{"compound": "lithium orthovanadate", "space_group": "I-42m", "system": "ion: H, by: interstitial, directions: 3", "method": "a search for hops corrected in HSE06 (with a learned potential, which alone relaxed some or all structures)", "3D migration barrier of interstitial H (HSE06) [eV]": 0.35}